Simulation summary

DFT (PBE) run on MgO3Zn2 [#71], (001) facet, 18.0 Å film finished: surface energy = 1.81 J/m2
DFT-LDA run on CTa [#216], (110) facet, 8.4 Å film finished: surface energy = 2.60 J/m2; vs experimental value: CTa (phase not stated): mean surface energy = 1.29 J/m² (1373 K)
r2SCAN meta-GGA run on LaFe4Sb12 [Im-3], Si substituting for Sb, 8.33% Si finished: total spin moment per cell = 1.991 μ_B, maximum atom-resolved spin moment = 1.298 μ_B
DFT (PBEsol) run on MnP-type PW, (001) facet, 6.3 Å film (remark: doubtful: it includes the strain energy of another functional's geometry) finished: surface energy = 2.60 J/m2